First-principles data

- gas-phase dissociative electron attachment e⁻ + BH(OMe)2 → B(OMe)2⁻ + H: B2GP-PLYP-D3(BJ)//ωB97X-D3(BJ) (remark: not checked against measurements) Eth (thermochemical, 0 K) 4.14 eV
- Cl⁺ fragment ion production via e⁻ + IrF₂Cl₂ → IrF₂Cl + Cl⁺ + 2e⁻ in the gas phase: ωB97M-V//ωB97X-D3(BJ) (remark: not checked against measurements) Eth (thermochemical, 0 K) 15.40 eV
- the gas-phase dissociative ionization e⁻ + Ru(CO)(PH3) → Ru(PH3)⁺ + CO + 2 e⁻: PBE0-D3(BJ)//ωB97X-D3(BJ) (remark: not checked against measurements; a ground state's spin is unsure) Eth (thermochemical, 0 K) 8.53 eV
- gas-phase dissociative ionization e⁻ + Ir(EtCp)(C2H4)2 → Ir(EtCp)(C2H4) + C2H4⁺ + 2 e⁻: PBE0-D3(BJ)//ωB97X-D3(BJ) (remark: not checked against measurements) Eth (thermochemical, 0 K) 12.38 eV